Q: What does r²SCAN+rVV10 give for TlPaI6 (space group C2/m)?
A: The number of 6s electrons per thallium atom in filled states is 2.0, the occupied Tl 6s band center relative to the valence band maximum is -3.88 eV, the number of 6p electrons per thallium atom in filled states is 1.0, the number of 6d electrons per protactinium atom in filled states is 2.8, the number of 5f electrons per protactinium atom in filled states is 1.7 and the occupied Pa 5f band center relative to the valence band maximum is -0.98 eV.

Task: estimate the r²SCAN+rVV10 result for CaInTe2 (space group P4/mmm).
Answer: number of 5s electrons per indium atom in filled states 1.5, EF-referenced center of mass of the occupied In 5s partial DOS -4.70 eV, number of 5p electrons per indium atom in filled states 1.6, number of 5s electrons per tellurium atom in filled states 1.8, EF-referenced center of mass of the occupied Te 5s partial DOS -11.28 eV and number of 5p electrons per tellurium atom in filled states 4.8

Q: What does r²SCAN+rVV10 give for C3H8N10O (space group P-1)?
A: The number of 2p electrons per nitrogen atom in filled states is 3.5 and the occupied N 2p band center relative to the valence band maximum is -5.15 eV.

Q: What does r2SCAN give for Nb2Pd9Ga (space group P4/mmm)?
A: The number of 4p electrons per gallium atom in filled states is 2.1 and the EF-referenced center of mass of the occupied Ga 4p partial DOS is -4.16 eV.

Q: What does r2SCAN give for Co2RuInC (space group P4/mmm)?
A: The number of 3d electrons per cobalt atom in filled states is 7.7, the EF-referenced center of mass of the occupied Co 3d partial DOS is -2.31 eV, the number of 4d electrons per ruthenium atom in filled states is 7.2, the EF-referenced center of mass of the occupied Ru 4d partial DOS is -2.93 eV, the number of 5s electrons per indium atom in filled states is 1.1 and the EF-referenced center of mass of the occupied In 5s partial DOS is -7.18 eV.

Q: What does r²SCAN+U give for Sr3Fe2RhO9 (space group P-3m1)?
A: The number of 3d electrons per iron atom in filled states is 5.7, the occupied Fe 3d band center relative to the valence band maximum is -5.05 eV, the number of 4d electrons per rhodium atom in filled states is 6.5, the occupied Rh 4d band center relative to the valence band maximum is -4.94 eV, the number of 2p electrons per oxygen atom in filled states is 5.1 and the occupied O 2p band center relative to the valence band maximum is -2.34 eV.

Task: estimate the r2SCAN result for Zr2AuZn2 (space group C2/m).
Answer: number of 4d electrons per zirconium atom in filled states 3.3, EF-referenced center of mass of the occupied Zr 4d partial DOS -1.71 eV, number of 5d electrons per gold atom in filled states 9.6, EF-referenced center of mass of the occupied Au 5d partial DOS -5.17 eV, number of 3d electrons per zinc atom in filled states 9.9 and EF-referenced center of mass of the occupied Zn 3d partial DOS -7.33 eV

Q: What does r2SCAN give for Ba4LaBi3O12 (space group Im-3m)?
A: The number of 5p electrons per barium atom in filled states is 5.9, the EF-referenced center of mass of the occupied Ba 5p partial DOS is -12.97 eV, the number of 5d electrons per lanthanum atom in filled states is 1.4, the EF-referenced center of mass of the occupied La 5d partial DOS is -3.91 eV, the number of 4f electrons per lanthanum atom in filled states is 0.3 and the EF-referenced center of mass of the occupied La 4f partial DOS is -2.94 eV.

Q: What does r²SCAN+rVV10 give for NaPbInCl6 (space group P-31c)?
A: The number of 3p electrons per chlorine atom in filled states is 5.5 and the occupied Cl 3p band center relative to the valence band maximum is -1.62 eV.

Q: What does r2SCAN give for Ba8RhPtAg2 (space group P2/m)?
A: The number of 4d electrons per silver atom in filled states is 9.9 and the EF-referenced center of mass of the occupied Ag 4d partial DOS is -5.18 eV.

Q: What does r²SCAN+rVV10 give for RbPdAuCl6 (space group Cm)?
A: The number of 4p electrons per rubidium atom in filled states is 6.0, the occupied Rb 4p band center relative to the valence band maximum is -9.23 eV, the number of 4d electrons per palladium atom in filled states is 8.8, the occupied Pd 4d band center relative to the valence band maximum is -1.61 eV, the number of 5d electrons per gold atom in filled states is 9.0 and the occupied Au 5d band center relative to the valence band maximum is -4.89 eV.

Q: What does r²SCAN+rVV10 give for LiTl2CuCl4 (space group Fddd)?
A: The number of 6s electrons per thallium atom in filled states is 1.9, the occupied Tl 6s band center relative to the valence band maximum is -4.59 eV, the number of 6p electrons per thallium atom in filled states is 0.7, the number of 3d electrons per copper atom in filled states is 9.8, the occupied Cu 3d band center relative to the valence band maximum is -0.54 eV and the number of 3p electrons per chlorine atom in filled states is 5.6.

Task: estimate the r2SCAN result for RhPdPtSn (space group F-43m).
Answer: number of 5s electrons per tin atom in filled states 1.3, EF-referenced center of mass of the occupied Sn 5s partial DOS -8.49 eV, number of 5p electrons per tin atom in filled states 2.5 and EF-referenced center of mass of the occupied Sn 5p partial DOS -4.51 eV

Q: What does r2SCAN give for AcNpO4(OH)2 (space group P-1)?
A: The number of 6d electrons per actinium atom in filled states is 0.9, the occupied Ac 6d band center relative to the valence band maximum is -2.65 eV, the number of 5f electrons per actinium atom in filled states is 0.4, the occupied Ac 5f band center relative to the valence band maximum is -1.93 eV, the number of 6d electrons per neptunium atom in filled states is 1.7 and the occupied Np 6d band center relative to the valence band maximum is -3.26 eV.

Task: estimate the r2SCAN result for MgTiAl2 (space group P4/mmm).
Answer: number of 3d electrons per titanium atom in filled states 3.2, EF-referenced center of mass of the occupied Ti 3d partial DOS -1.71 eV, number of 3p electrons per aluminum atom in filled states 2.6 and EF-referenced center of mass of the occupied Al 3p partial DOS -3.33 eV

Q: What does r²SCAN+U+rVV10 give for Cr3Cl5F (space group Cmmm)?
A: The number of 3d electrons per chromium atom in filled states is 4.5, the occupied Cr 3d band center relative to the valence band maximum is -1.75 eV, the number of 3p electrons per chlorine atom in filled states is 5.5, the occupied Cl 3p band center relative to the valence band maximum is -3.95 eV, the number of 2p electrons per fluorine atom in filled states is 5.7 and the occupied F 2p band center relative to the valence band maximum is -5.69 eV.

Q: What does r²SCAN+rVV10 give for Ta2PtSe2S4 (space group C2/m)?
A: The number of 5d electrons per platinum atom in filled states is 8.6, the EF-referenced center of mass of the occupied Pt 5d partial DOS is -3.55 eV, the number of 5d electrons per tantalum atom in filled states is 3.7, the number of 4p electrons per selenium atom in filled states is 4.3, the EF-referenced center of mass of the occupied Se 4p partial DOS is -3.48 eV and the number of 3p electrons per sulfur atom in filled states is 4.4.

Task: estimate the r2SCAN result for TiNbInC (space group P-6m2).
Answer: number of 3d electrons per titanium atom in filled states 2.8, EF-referenced center of mass of the occupied Ti 3d partial DOS -2.49 eV, number of 4d electrons per niobium atom in filled states 4.1, EF-referenced center of mass of the occupied Nb 4d partial DOS -2.88 eV, number of 5s electrons per indium atom in filled states 1.1 and EF-referenced center of mass of the occupied In 5s partial DOS -5.74 eV

Q: What does r2SCAN give for Li2ScNpO6 (space group R3)?
A: The number of 2p electrons per oxygen atom in filled states is 4.7 and the occupied O 2p band center relative to the valence band maximum is -2.05 eV.

Task: estimate the r²SCAN+U+rVV10 result for Ni(H3PO4)2(H2PO4)2 (space group P-1).
Answer: number of 3d electrons per nickel atom in filled states 8.2, occupied Ni 3d band center relative to the valence band maximum -1.78 eV, number of 1s electrons per hydrogen atom in filled states 0.4, occupied H 1s band center relative to the valence band maximum -7.63 eV, number of 3p electrons per phosphorus atom in filled states 1.1 and occupied P 3p band center relative to the valence band maximum -5.67 eV

Task: estimate the r²SCAN+rVV10 result for La8AsP3Se4 (space group R-3m).
Answer: number of 5d electrons per lanthanum atom in filled states 2.0, number of 4f electrons per lanthanum atom in filled states 0.2, EF-referenced center of mass of the occupied La 4f partial DOS -2.39 eV, number of 4s electrons per arsenic atom in filled states 1.4, EF-referenced center of mass of the occupied As 4s partial DOS -10.54 eV and number of 4p electrons per arsenic atom in filled states 3.7

Q: What does r2SCAN give for LiCaGaN2 (space group P21/c)?
A: The number of 4s electrons per gallium atom in filled states is 0.8, the occupied Ga 4s band center relative to the valence band maximum is -7.35 eV, the number of 4p electrons per gallium atom in filled states is 1.0, the occupied Ga 4p band center relative to the valence band maximum is -2.88 eV, the number of 2p electrons per nitrogen atom in filled states is 4.6 and the occupied N 2p band center relative to the valence band maximum is -1.86 eV.

Task: estimate the r2SCAN result for La3PdAg (space group C2/m).
Answer: number of 5d electrons per lanthanum atom in filled states 2.2, EF-referenced center of mass of the occupied La 5d partial DOS -1.39 eV, number of 4f electrons per lanthanum atom in filled states 0.1, EF-referenced center of mass of the occupied La 4f partial DOS -1.59 eV, number of 4d electrons per palladium atom in filled states 9.2 and EF-referenced center of mass of the occupied Pd 4d partial DOS -3.50 eV

Task: estimate the r2SCAN result for LiScAs2O7 (space group C2).
Answer: number of 2p electrons per oxygen atom in filled states 5.0 and occupied O 2p band center relative to the valence band maximum -2.09 eV